## Pm-3m CsAu(110) on Fd-3m Ca2Ta2O7(110)
r²SCAN+rVV10 results
interface separation energy: 0.71 J/m²
shortest interatomic distance across the interface: 2.62 Å
interface dipole Δ: -1.26 eV